Simulation summary

We ran PBEsol+SOC on Bi4As2Se3S in Cm (remark: doubtful: it includes the strain energy of another functional's geometry) and found that its excess enthalpy over a mechanical mixture of C2/m Bi₂AsS₂ and C2/m Bi₂AsSe₂ is 1.219 meV/atom.